Relaxed structures from a DFT study of W on Si's site at the Si core of the Frank partial of vacancy type in SiC (P63mc)

They can include metastable forms and reference structures, such as a clean host or a free molecule. Learned potentials proposed many of the starting structures, and made any amorphous part.

The defect in the dipole's cell (C360Si359W, charge -1, net moment 1 μB), relaxed in r2SCAN:
720
Lattice="15.9459 -19.0004 0.0069 16.0182 19.0004 0.1043 0 0 12.3107" pbc="T T T"
Si 19.473 -8.433 0.045
C 14.194 -6.487 0.046
C 21.252 -8.996 0.051
Si 24.798 -8.037 0.068
C 19.479 -6.547 0.062
Si 15.981 -5.928 0.059
Si 21.233 -5.865 0.065
C 16.027 -4.059 0.087
C 21.247 -4.004 0.077
C 10.707 -3.708 0.061
Si 17.792 -3.435 0.086
Si 12.547 -3.335 0.09
C 17.866 -1.565 0.108
Si 16.128 -0.933 0.126
Si 21.34 -0.904 0.095
C 16.11 0.931 0.141
C 21.265 0.92 0.146
Si 19.533 1.548 0.131
C 8.986 2.865 0.115
C 14.288 3.411 0.141
C 19.486 3.421 0.111
Si 10.731 3.747 0.143
Si 21.249 3.977 0.096
Si 16.03 4.057 0.123
C 10.688 5.606 0.109
Si 7.118 5.748 0.065
C 21.277 5.845 0.089
C 16.009 5.931 0.105
Si 12.458 6.377 0.108
Si 17.773 6.568 0.096
C 7.128 7.655 0.064
C 12.468 8.255 0.092
C 17.768 8.462 0.083
Si 10.66 8.685 0.085
Si 15.993 9.078 0.085
C 10.663 10.566 0.07
C 12.687 -1.51 0.165
Si 10.977 -0.869 0.22
Si 14.381 1.551 0.175
C 11.038 0.919 0.277
Si 9.219 1.024 0.389
Si 6.353 0.23 1.225
C 7.997 -3.319 1.408
Si 4.457 -2.307 1.427
C 4.493 -0.358 1.355
C 25.253 0.427 1.408
C 16.786 -16.752 1.488
C 18.62 -14.2 1.526
C 13.237 -14.037 1.518
Si 15.033 -13.488 1.525
Si 20.408 -13.518 1.55
C 15.044 -11.569 1.547
C 9.731 -11.106 1.528
Si 13.286 -10.823 1.543
C 7.945 -8.391 1.508
Si 11.513 -8.148 1.543
C 6.164 -5.677 1.482
Si 7.969 -5.227 1.466
C 2.628 -2.903 1.459
Si 24.19 -1.111 1.539
Si 0.79 0.324 1.452
C 6.349 2.285 1.481
Si 2.665 2.878 1.48
C 20.403 -11.588 1.575
Si 18.609 -10.995 1.563
C 18.599 -9.096 1.579
C 13.266 -8.93 1.557
C 23.925 -8.745 1.604
Si 16.83 -8.455 1.575
Si 22.118 -8.303 1.594
C 16.843 -6.567 1.596
C 22.117 -6.435 1.604
C 11.518 -6.265 1.556
Si 18.609 -5.935 1.603
Si 13.338 -5.831 1.586
Si 23.864 -5.704 1.606
C 18.643 -4.064 1.622
C 13.395 -3.982 1.625
C 23.84 -3.883 1.608
Si 15.18 -3.416 1.63
Si 20.394 -3.403 1.619
Si 9.815 -3.011 1.603
Si 25.493 -2.966 1.603
C 29.109 -2.93 1.6
C 20.481 -1.547 1.634
Si 18.722 -0.933 1.647
C 30.896 -0.305 1.582
Si 27.193 0.546 1.566
C 27.371 2.52 1.6
Si 29.19 3.027 1.603
Si 8.037 3.308 1.628
C 22.076 3.357 1.639
Si 23.865 3.763 1.607
Si 18.638 4.054 1.649
C 8.029 5.219 1.615
C 23.935 5.625 1.615
C 18.639 5.931 1.636
Si 25.753 5.99 1.622
Si 9.777 6.099 1.64
Si 15.126 6.537 1.642
Si 20.418 6.499 1.628
C 9.798 7.983 1.626
Si 7.983 8.377 1.605
C 15.123 8.424 1.627
C 20.418 8.386 1.619
Si 23.994 8.715 1.62
Si 13.329 8.944 1.627
Si 18.657 9.073 1.62
C 13.318 10.844 1.613
C 18.642 10.974 1.608
Si 11.51 11.304 1.608
Si 22.202 11.41 1.606
Si 16.859 11.632 1.608
C 11.494 13.22 1.602
C 16.842 13.555 1.596
Si 13.216 14.092 1.6
Si 18.639 14.172 1.586
Si 14.971 16.756 1.583
C 15.272 -1.553 1.667
Si 13.546 -0.914 1.7
C 13.559 0.928 1.727
C 18.661 0.929 1.659
Si 22.131 1.497 1.733
Si 16.938 1.562 1.674
C 11.675 3.323 1.693
C 16.887 3.44 1.663
Si 13.407 3.991 1.678
C 13.37 5.843 1.65
C 9.947 -1.179 1.79
Si 11.823 1.508 1.789
C 8.761 -0.07 2.038
C 7.281 -0.562 2.609
Si 7.179 -2.512 2.902
Si 3.566 0.305 2.929
C 14.043 -16.69 3.035
Si 15.875 -16.098 3.033
Si 8.846 -7.853 3.046
C 8.832 -5.952 3.022
Si 5.313 -4.951 3.013
C 5.345 -3.005 2.975
C 1.721 -0.325 2.975
C 3.588 2.237 3.008
Si 5.404 2.908 3.029
C 15.917 -14.172 3.059
Si 17.714 -13.555 3.069
Si 12.382 -13.302 3.061
C 17.719 -11.636 3.095
C 12.385 -11.385 3.078
Si 15.943 -10.969 3.091
Si 21.265 -10.883 3.121
Si 10.636 -10.575 3.069
C 15.936 -9.073 3.108
C 21.253 -8.995 3.128
C 10.6 -8.68 3.075
Si 14.178 -8.365 3.101
Si 19.474 -8.432 3.123
Si 24.798 -8.036 3.145
C 14.195 -6.487 3.123
C 19.481 -6.544 3.14
C 24.798 -6.165 3.145
Si 15.98 -5.928 3.137
Si 21.237 -5.86 3.144
Si 10.66 -5.572 3.094
Si 26.517 -5.258 3.147
C 10.707 -3.708 3.139
Si 22.996 -3.305 3.15
C 26.484 -3.323 3.146
Si 28.154 -2.325 3.138
C 28.042 -0.264 3.128
Si 29.957 0.359 3.124
W 24.443 1.071 3.128
C 5.385 4.872 3.081
Si 7.118 5.748 3.142
C 7.128 7.655 3.142
C 10.662 10.567 3.147
C 21.305 10.842 3.146
C 15.974 10.982 3.15
Si 14.175 11.554 3.149
Si 19.539 11.582 3.144
C 14.147 13.496 3.139
C 19.529 13.504 3.127
Si 15.929 14.188 3.133
C 15.904 16.117 3.12
Si 17.728 16.75 3.101
C 16.028 -4.058 3.165
C 21.255 -3.992 3.157
Si 17.792 -3.435 3.165
Si 12.547 -3.335 3.168
C 17.865 -1.564 3.187
C 12.687 -1.51 3.243
C 23.165 -1.386 3.151
Si 16.127 -0.932 3.205
Si 21.328 -0.904 3.177
C 16.109 0.932 3.223
C 21.172 0.911 3.211
Si 19.478 1.552 3.205
C 8.986 2.865 3.192
C 24.701 3.081 3.154
Si 26.546 3.303 3.15
C 14.288 3.412 3.22
C 19.477 3.423 3.191
Si 10.731 3.747 3.221
Si 21.243 3.979 3.182
Si 16.029 4.057 3.203
C 26.605 5.238 3.16
C 10.688 5.606 3.186
C 21.275 5.844 3.17
C 16.009 5.931 3.184
Si 23.079 6.31 3.159
Si 12.458 6.377 3.186
Si 17.772 6.569 3.175
C 23.078 8.193 3.157
C 12.468 8.256 3.17
C 17.768 8.463 3.162
Si 10.66 8.685 3.163
Si 21.323 8.947 3.156
Si 15.993 9.078 3.163
Si 10.977 -0.869 3.298
Si 14.379 1.551 3.255
C 11.038 0.919 3.355
Si 9.219 1.024 3.467
Si 6.354 0.23 4.302
C 4.493 -0.358 4.432
Si 7.969 -5.227 4.543
C 7.997 -3.319 4.485
C 2.628 -2.903 4.536
Si 4.456 -2.307 4.504
Si 0.79 0.324 4.526
C 16.786 -16.752 4.565
C 18.62 -14.2 4.603
C 13.238 -14.037 4.597
Si 15.034 -13.488 4.602
Si 20.408 -13.517 4.627
C 15.045 -11.569 4.625
C 9.731 -11.104 4.606
Si 18.609 -10.995 4.64
Si 13.287 -10.822 4.62
C 13.266 -8.929 4.633
C 7.945 -8.391 4.585
Si 11.513 -8.148 4.619
C 11.518 -6.265 4.633
C 6.164 -5.677 4.559
C 6.349 2.285 4.558
Si 2.665 2.878 4.557
C 20.403 -11.588 4.652
C 18.598 -9.095 4.656
C 23.925 -8.745 4.681
Si 16.83 -8.455 4.652
Si 22.118 -8.303 4.672
C 16.843 -6.567 4.673
C 22.117 -6.435 4.682
Si 18.609 -5.935 4.681
Si 13.338 -5.831 4.663
Si 23.864 -5.704 4.684
C 18.643 -4.065 4.7
C 13.395 -3.982 4.703
C 23.841 -3.883 4.689
Si 15.18 -3.416 4.708
Si 20.394 -3.403 4.701
Si 9.815 -3.011 4.681
Si 25.492 -2.965 4.691
C 29.109 -2.93 4.675
C 15.272 -1.553 4.746
C 20.481 -1.549 4.717
Si 18.722 -0.933 4.727
C 30.896 -0.305 4.656
Si 27.201 0.541 4.696
Si 22.153 1.488 4.695
C 27.374 2.519 4.69
Si 29.191 3.027 4.687
Si 8.037 3.308 4.706
C 16.887 3.44 4.743
C 22.082 3.352 4.721
Si 23.868 3.769 4.709
Si 18.638 4.053 4.733
C 8.029 5.219 4.693
C 23.935 5.629 4.699
C 13.37 5.843 4.728
C 18.639 5.931 4.716
Si 25.754 5.992 4.702
Si 9.777 6.099 4.718
Si 15.126 6.537 4.721
Si 20.419 6.499 4.71
C 9.797 7.983 4.703
Si 7.983 8.377 4.683
C 15.123 8.424 4.705
C 20.418 8.386 4.697
Si 23.995 8.715 4.696
Si 13.329 8.944 4.705
Si 18.657 9.073 4.698
C 13.318 10.844 4.69
C 18.642 10.974 4.686
Si 11.51 11.304 4.685
Si 22.203 11.41 4.683
Si 16.859 11.632 4.686
C 11.494 13.221 4.678
C 16.842 13.555 4.673
Si 13.216 14.093 4.676
Si 18.639 14.172 4.663
Si 14.971 16.756 4.659
Si 24.191 -1.104 4.752
Si 13.546 -0.914 4.779
C 25.279 0.419 4.834
C 13.56 0.928 4.808
C 18.658 0.928 4.75
Si 16.938 1.562 4.762
C 11.675 3.323 4.771
Si 13.407 3.991 4.756
C 9.947 -1.179 4.867
Si 11.823 1.508 4.868
C 8.761 -0.07 5.116
C 7.281 -0.562 5.686
Si 7.179 -2.512 5.98
Si 3.566 0.305 6.006
C 14.05 -16.69 6.114
Si 15.877 -16.097 6.111
C 15.919 -14.171 6.137
Si 17.715 -13.555 6.146
Si 12.386 -13.295 6.14
Si 10.638 -10.571 6.146
Si 8.847 -7.853 6.123
C 8.832 -5.951 6.1
Si 5.312 -4.95 6.091
C 5.345 -3.004 6.052
C 1.721 -0.325 6.051
C 3.588 2.237 6.086
Si 5.404 2.908 6.107
C 17.72 -11.636 6.173
C 12.388 -11.38 6.156
Si 15.944 -10.968 6.168
Si 21.265 -10.883 6.199
C 15.936 -9.072 6.185
C 21.252 -8.996 6.205
C 10.601 -8.678 6.152
Si 14.178 -8.365 6.178
Si 19.473 -8.433 6.201
Si 24.798 -8.036 6.222
C 14.194 -6.487 6.2
C 19.479 -6.547 6.217
C 24.799 -6.166 6.222
Si 15.98 -5.928 6.214
Si 21.233 -5.865 6.223
Si 10.66 -5.572 6.172
Si 26.52 -5.257 6.226
C 16.027 -4.059 6.242
C 21.247 -4.004 6.236
C 10.707 -3.708 6.216
Si 17.792 -3.436 6.243
Si 12.547 -3.335 6.246
Si 22.982 -3.316 6.236
C 26.493 -3.328 6.225
Si 28.163 -2.326 6.217
C 28.088 -0.269 6.216
Si 29.971 0.357 6.204
C 24.715 3.099 6.242
Si 26.546 3.324 6.233
C 5.385 4.872 6.158
C 26.61 5.251 6.238
Si 7.118 5.748 6.22
C 21.278 5.842 6.249
Si 23.078 6.319 6.238
C 7.128 7.655 6.219
C 23.078 8.2 6.235
C 12.468 8.256 6.247
C 17.768 8.463 6.24
Si 10.66 8.685 6.24
Si 21.323 8.949 6.234
Si 15.993 9.078 6.241
C 10.663 10.566 6.225
C 21.304 10.843 6.224
C 15.974 10.982 6.227
Si 14.175 11.555 6.226
Si 19.539 11.583 6.222
C 14.147 13.496 6.216
C 19.528 13.505 6.205
Si 15.929 14.188 6.21
C 15.905 16.117 6.196
Si 17.728 16.75 6.178
C 17.866 -1.565 6.266
C 12.687 -1.51 6.321
C 23.129 -1.431 6.253
Si 16.128 -0.933 6.284
Si 21.338 -0.903 6.257
C 16.11 0.93 6.307
C 21.26 0.917 6.267
Si 19.533 1.545 6.275
Si 14.381 1.551 6.336
C 8.986 2.865 6.27
C 14.288 3.411 6.298
C 19.487 3.419 6.268
Si 10.731 3.747 6.299
Si 21.253 3.97 6.264
Si 16.03 4.057 6.282
C 10.688 5.606 6.264
C 16.009 5.931 6.262
Si 12.458 6.377 6.264
Si 17.772 6.568 6.254
Si 10.977 -0.869 6.376
C 11.038 0.919 6.433
Si 24.449 1.265 6.353
Si 9.219 1.024 6.545
Si 6.353 0.23 7.38
C 4.492 -0.357 7.51
C 16.789 -16.752 7.643
C 6.164 -5.676 7.637
Si 7.969 -5.227 7.621
C 7.997 -3.319 7.563
C 2.628 -2.902 7.613
Si 4.456 -2.307 7.582
Si 0.794 0.324 7.605
C 6.349 2.285 7.636
Si 2.666 2.878 7.635
C 18.621 -14.199 7.681
C 13.242 -14.032 7.674
Si 15.036 -13.485 7.68
Si 20.408 -13.517 7.705
C 15.047 -11.567 7.703
C 20.403 -11.588 7.729
C 9.735 -11.095 7.683
Si 18.609 -10.995 7.718
Si 13.289 -10.819 7.698
C 18.598 -9.096 7.734
C 13.267 -8.927 7.711
Si 16.829 -8.455 7.73
C 7.945 -8.388 7.662
Si 22.118 -8.304 7.75
Si 11.513 -8.147 7.697
C 11.518 -6.264 7.711
Si 13.338 -5.831 7.741
C 30.908 -0.305 7.735
Si 18.639 14.172 7.741
Si 14.975 16.756 7.737
C 23.925 -8.746 7.759
C 16.842 -6.567 7.751
C 22.117 -6.438 7.76
Si 18.608 -5.935 7.758
Si 23.865 -5.708 7.763
C 18.642 -4.065 7.778
C 13.395 -3.982 7.78
C 23.843 -3.892 7.766
Si 15.18 -3.417 7.786
Si 20.393 -3.401 7.778
Si 9.815 -3.012 7.758
Si 25.487 -2.958 7.764
C 29.115 -2.933 7.754
C 15.271 -1.553 7.823
C 20.481 -1.545 7.795
Si 24.225 -1.069 7.778
Si 18.728 -0.934 7.805
C 25.334 0.451 7.789
Si 27.212 0.532 7.763
C 18.69 0.928 7.82
Si 22.242 1.478 7.803
Si 16.958 1.562 7.835
C 27.383 2.529 7.764
Si 29.195 3.03 7.763
Si 8.037 3.308 7.784
C 11.675 3.322 7.849
C 22.109 3.347 7.794
C 16.892 3.439 7.82
Si 23.89 3.802 7.78
Si 13.407 3.991 7.834
Si 18.644 4.049 7.808
C 8.029 5.219 7.771
C 23.939 5.654 7.776
C 13.37 5.843 7.806
C 18.641 5.929 7.793
Si 25.759 6.005 7.779
Si 9.777 6.099 7.796
Si 15.126 6.537 7.799
Si 20.42 6.498 7.786
C 9.798 7.983 7.781
Si 7.983 8.376 7.76
C 15.123 8.424 7.783
C 20.418 8.386 7.775
Si 23.995 8.719 7.774
Si 13.33 8.944 7.783
Si 18.657 9.073 7.776
C 13.319 10.844 7.768
C 18.642 10.974 7.763
Si 11.51 11.304 7.763
Si 22.202 11.412 7.761
Si 16.859 11.632 7.763
C 11.496 13.219 7.757
C 16.841 13.555 7.75
Si 13.218 14.092 7.754
C 9.946 -1.179 7.945
Si 13.546 -0.914 7.857
C 13.56 0.927 7.886
Si 11.823 1.507 7.946
C 8.76 -0.07 8.194
C 7.28 -0.562 8.764
C 5.345 -3.004 9.13
Si 7.179 -2.512 9.057
C 1.723 -0.325 9.131
Si 3.566 0.305 9.085
C 14.053 -16.689 9.191
Si 15.878 -16.096 9.189
C 15.919 -14.17 9.215
Si 17.716 -13.555 9.224
Si 12.389 -13.291 9.216
C 12.391 -11.377 9.233
Si 15.945 -10.967 9.246
Si 10.64 -10.568 9.225
C 10.601 -8.675 9.231
Si 8.847 -7.852 9.201
C 8.831 -5.951 9.178
Si 10.659 -5.572 9.25
Si 5.312 -4.95 9.169
C 3.589 2.238 9.164
Si 5.405 2.908 9.185
C 5.385 4.872 9.236
C 17.72 -11.636 9.251
Si 21.265 -10.884 9.277
C 15.936 -9.072 9.263
C 21.252 -8.997 9.283
Si 14.178 -8.364 9.257
Si 19.473 -8.433 9.278
Si 24.799 -8.038 9.3
C 14.194 -6.487 9.278
C 19.479 -6.547 9.295
C 24.801 -6.169 9.3
Si 15.98 -5.928 9.292
Si 21.234 -5.863 9.3
Si 26.52 -5.256 9.302
C 16.027 -4.059 9.32
C 21.249 -4.001 9.312
C 10.707 -3.708 9.294
Si 17.791 -3.435 9.32
Si 12.546 -3.336 9.323
Si 22.988 -3.313 9.304
C 26.493 -3.327 9.301
Si 28.166 -2.325 9.293
C 17.865 -1.564 9.342
C 23.149 -1.429 9.305
Si 21.351 -0.902 9.331
C 28.107 -0.27 9.284
Si 29.976 0.355 9.28
Si 24.477 1.269 9.255
C 8.986 2.865 9.348
C 24.726 3.113 9.305
Si 26.552 3.331 9.304
C 19.494 3.417 9.345
Si 21.262 3.965 9.332
C 26.615 5.26 9.315
C 10.688 5.606 9.342
Si 7.118 5.748 9.297
C 21.28 5.839 9.323
C 16.009 5.931 9.339
Si 23.077 6.327 9.313
Si 12.458 6.377 9.341
Si 17.773 6.567 9.33
C 7.128 7.655 9.297
C 23.077 8.205 9.313
C 12.468 8.255 9.325
C 17.768 8.462 9.317
Si 10.661 8.684 9.318
Si 21.322 8.952 9.311
Si 15.993 9.078 9.319
C 10.664 10.565 9.303
C 21.304 10.845 9.301
C 15.975 10.982 9.305
Si 14.175 11.554 9.304
Si 19.539 11.584 9.299
C 14.148 13.495 9.294
C 19.528 13.506 9.283
Si 15.929 14.188 9.288
C 15.906 16.117 9.275
Si 17.729 16.75 9.257
C 12.686 -1.51 9.398
Si 16.129 -0.934 9.36
C 16.12 0.931 9.379
C 21.275 0.916 9.358
Si 19.548 1.541 9.358
Si 14.386 1.551 9.411
C 14.29 3.411 9.375
Si 10.731 3.747 9.376
Si 16.031 4.056 9.358
Si 10.977 -0.869 9.454
C 11.037 0.919 9.51
Si 9.218 1.024 9.622
Si 6.353 0.23 10.458
C 7.997 -3.319 10.641
C 4.492 -0.358 10.588
C 16.789 -16.752 10.721
C 7.945 -8.388 10.741
C 6.164 -5.676 10.715
Si 7.969 -5.227 10.699
C 2.628 -2.902 10.692
Si 4.456 -2.307 10.66
Si 0.794 0.324 10.685
C 25.325 0.447 10.748
C 6.349 2.285 10.714
Si 2.666 2.878 10.713
C 18.621 -14.199 10.759
C 13.241 -14.033 10.752
Si 15.035 -13.486 10.758
Si 20.408 -13.517 10.783
C 15.046 -11.567 10.781
C 20.403 -11.588 10.808
C 9.734 -11.096 10.761
Si 18.609 -10.995 10.796
Si 13.288 -10.82 10.776
C 18.598 -9.096 10.812
C 13.267 -8.928 10.79
C 23.925 -8.746 10.837
Si 16.829 -8.455 10.808
Si 22.118 -8.304 10.827
Si 11.513 -8.147 10.776
C 16.842 -6.567 10.828
C 22.117 -6.438 10.837
C 11.518 -6.265 10.79
Si 18.608 -5.935 10.835
Si 13.338 -5.831 10.819
Si 23.865 -5.709 10.838
C 23.843 -3.894 10.841
Si 9.815 -3.012 10.836
Si 25.489 -2.962 10.841
C 29.114 -2.933 10.832
Si 24.226 -1.078 10.819
C 30.907 -0.305 10.815
Si 27.209 0.53 10.804
C 27.38 2.526 10.838
Si 29.193 3.029 10.837
Si 23.887 3.802 10.836
C 8.029 5.219 10.848
C 23.938 5.652 10.848
Si 7.983 8.376 10.838
C 13.319 10.844 10.846
C 18.642 10.974 10.841
Si 11.51 11.304 10.84
Si 22.202 11.412 10.839
Si 16.859 11.632 10.841
C 11.495 13.219 10.834
C 16.841 13.555 10.829
Si 13.217 14.092 10.832
Si 18.639 14.172 10.819
Si 14.975 16.756 10.816
C 18.642 -4.064 10.855
C 13.395 -3.982 10.858
Si 15.18 -3.417 10.863
Si 20.393 -3.401 10.852
C 15.271 -1.553 10.9
C 20.481 -1.545 10.868
Si 13.546 -0.914 10.933
Si 18.728 -0.933 10.879
C 18.69 0.929 10.9
Si 22.215 1.487 10.923
Si 16.958 1.562 10.912
Si 8.037 3.308 10.861
C 11.675 3.322 10.926
C 16.892 3.439 10.896
C 22.103 3.351 10.874
Si 13.407 3.991 10.91
Si 18.644 4.05 10.881
C 13.37 5.843 10.883
C 18.641 5.929 10.869
Si 25.758 6.004 10.853
Si 9.777 6.099 10.873
Si 15.126 6.537 10.875
Si 20.42 6.499 10.859
C 9.798 7.983 10.859
C 15.123 8.424 10.86
C 20.419 8.386 10.851
Si 23.995 8.719 10.853
Si 13.33 8.944 10.86
Si 18.657 9.073 10.853
C 9.946 -1.179 11.023
C 13.56 0.927 10.96
Si 11.823 1.507 11.022
C 8.76 -0.07 11.271
C 7.281 -0.562 11.842
Si 7.179 -2.512 12.135
Si 5.312 -4.95 12.247
C 5.345 -3.005 12.208
C 1.722 -0.325 12.21
Si 3.566 0.305 12.163
Si 24.46 1.264 12.172
C 3.588 2.237 12.242
C 14.049 -16.69 12.268
Si 15.877 -16.097 12.266
C 15.918 -14.171 12.292
Si 17.715 -13.555 12.302
Si 12.384 -13.298 12.293
C 17.72 -11.636 12.329
C 12.387 -11.382 12.311
Si 15.944 -10.968 12.324
Si 10.637 -10.572 12.303
C 15.936 -9.073 12.341
C 10.601 -8.678 12.31
Si 14.178 -8.365 12.335
Si 8.846 -7.853 12.28
C 8.832 -5.951 12.256
Si 10.659 -5.572 12.328
Si 5.404 2.908 12.263
C 5.385 4.872 12.314
Si 17.728 16.75 12.335
Si 21.265 -10.884 12.355
C 24.799 -6.167 12.379
Si 26.52 -5.259 12.379
Si 22.982 -3.318 12.372
C 26.493 -3.331 12.377
Si 28.161 -2.327 12.369
C 23.129 -1.432 12.356
C 28.08 -0.269 12.355
Si 29.969 0.357 12.356
C 24.703 3.092 12.367
Si 26.542 3.322 12.375
C 26.606 5.247 12.391
Si 23.078 6.318 12.39
C 23.078 8.199 12.391
Si 21.323 8.949 12.389
C 21.304 10.843 12.379
C 15.974 10.982 12.383
Si 14.175 11.554 12.382
Si 19.539 11.583 12.377
C 14.147 13.496 12.373
C 19.528 13.505 12.361
Si 15.929 14.188 12.366
C 15.905 16.117 12.354
